Simulation summary

Mg3PtPd (No. 63) by r²SCAN+SOC → density of states within about 0.2 eV of the Fermi energy 0.348 states/eV per atom
YZrGe (No. 129) by vdW-DF-cx → density of states within about 0.2 eV of the Fermi energy 0.842 states/eV per atom
TaAu, (101)-oriented film, ~8 Å slab cut parallel to {221} of the cubic parent structure, with Pd occupying the outermost Au sites by r2SCAN → density of states within about 0.2 eV of the Fermi energy 0.437 states/eV per atom
InAuZrTe3, (010)-oriented film, ca. 8 Å thick, in the ordered crystal's own setting by LDA → density of states within about 0.2 eV of the Fermi energy 0.127 states/eV per atom
BaPtZn (P-6m2), (11-20) surface, 17.5 Å film by HSE06 → density of states within about 0.2 eV of the Fermi energy 0.309 states/eV per atom
Hf2Zn2Ga (No. 65), (110) facet, film 4.0 angstroms in thickness by mTASK → density of states within about 0.2 eV of the Fermi energy 0.427 states/eV per atom
Mg8Bi (No. 139), (110) facet, film 13.7 angstroms in thickness by r²SCAN+D3(BJ) → density of states within about 0.2 eV of the Fermi energy 0.462 states/eV per atom
Y4ZnGa3 (No. 44), (010) facet, film 6.4 angstroms in thickness by PBEsol → density of states within about 0.2 eV of the Fermi energy 1.134 states/eV per atom
BaPdZnSb2 (No. 129) by PBEsol → density of states within about 0.2 eV of the Fermi energy 0.298 states/eV per atom, shear modulus (VRH average) 26.89 GPa, polycrystalline Young's modulus (Hill) 71.16 GPa, C11 94.45 GPa, C12 54.91 GPa, C13 54.10 GPa
Ca2Rh (No. 225), (111) facet, film 7.9 angstroms in thickness by r²SCAN+D3(BJ)-ATM+SOC → density of states within about 0.2 eV of the Fermi energy 0.815 states/eV per atom
W2C, (11-20)-oriented film, ca. 10 Å thick by HSE06 → density of states within about 0.2 eV of the Fermi energy 0.415 states/eV per atom
Mg2YPd (No. 63) by HSE06 → density of states within about 0.2 eV of the Fermi energy 0.458 states/eV per atom